crystal & space group & functional & result \\
\hline
CuGaO$_{2}$ with Mg impurities at 10^19.6 cm⁻³, obtained under growth conditions of T = 350 °C, anion share 0.6 and Cu share 1 & - & r²SCAN & log₁₀ of the hole density in cm⁻³ 18.13; acceptor ionisation energy 0.452 eV; dopant supersaturation -0.540 eV \\
CsZn2AlS4 & Ima2 & r²SCAN+rVV10 & net magnetization 0.00 μB/atom \\
HfO2: monoclinic HfO2 with 1 F, 3 O and 1 Si added, and 1 Hf removed, in charge state −1, structure c874a1 & - & PBEsol & energy relative to the starting structure 0.06 eV \\
ThRhSbP(101) slab & P4/nmm, tetragonal & PET-MAD & non-dissociative N$_{2}$ adsorption energy for structures optimised and evaluated with a machine-learning interatomic potential -0.58 eV \\